monoclinic HfO$_{2}$ [P2$_{1}$/c], H-La pair (H$_\text{i}$–La$_\text{Hf}$), net spin moment: 2 μB for charge +2, 1 μB for charge +1
functional: DFT-HSE06
remark: the same atoms are lower as another defect; such energies were too low in their lab check
E$_{em}$^vert (e⁻ capture, initial q = +2): 4.17 eV